First-principles data

| formula | symmetry | method | energy release (−ΔE) on reactive uptake of CO$_2$ [eV per molecule] | gravimetric CO$_2$ uptake in the first step [%] |
|---|---|---|---|---|
| double perovskite Ba$_2$InNbO$_6$ | - | r2SCAN meta-GGA | 1.49 | 5.7 |
| Ba$_2$IrO$_6$Sc | Fm$\bar{3}$m | r2SCAN meta-GGA | 1.47 | 9.7 |
| Ba2CaPuO6 | P21/c | r2SCAN meta-GGA | 1.90 | 9.0 |
| tetragonal double perovskite NiO$_6$OsSr$_2$ | - | r2SCAN meta-GGA | 1.45 | 11.9 |
| Ba2IrNbO6 | Fm-3m | r2SCAN meta-GGA | 2.00 | 5.0 |